Calculated properties

Within transition-state theory on rev-vdW-DF2//r²SCAN+rVV10, the reaction HfCl4 → HfCl3* + Cl* at a full inhibitor layer of pyridine (bound by pyridine → pyridine*; 1.9 per nm²) on amorphous RuO2 film on Ru(0001) bearing 3.8 OH/nm² (model of the native oxide on Ru) (1.57 nm² cell, gas at 10 Pa) (remark: not checked against measurements; an upper limit; its electronic state is in doubt; one patch of a glass that a learned potential made; the reference layer relaxed to a lower form; with estimated vibrations) is found to have a log10 of the reaction probability per impingement at T = 250 °C of 0.0.
Within transition-state theory on r²SCAN+rVV10, the reaction Ru(cymene)(C6H7)* + H2 → Ru(C6H7)(H2)* + cymene (with the co-reactant's H-H bond parted) on Cu2O(100) with 5.6 bridging OH per nm² (a model of copper's native oxide), carrying the product of Ru(cymene)(chd) → C16H21Ru* + H* (by C-H scission, and then H2O leaves to the gas, taking the surface's OH with it) (1.43 nm² cell, gas at 10 Pa) (remark: not checked against measurements; a lower path may exist; from a constrained structure, not a true saddle; the precursor's own reaction is doubtful; with estimated vibrations) is found to have a log10 of the reaction probability per impingement at T = 250 °C of -16.8.